DFT results

Si4Y2Zr3 (P4_12_12, #92) by r2SCAN+rVV10 => formation energy -0.96 eV per atom
ZrTiSi2 (Pmn21) by r²SCAN => formation energy -0.87 eV per atom
YZnAsO (P4/nmm) by r²SCAN => formation energy -2.04 eV per atom
hexagonal Laves phase Be2Fe by r²SCAN => formation energy -0.23 eV per atom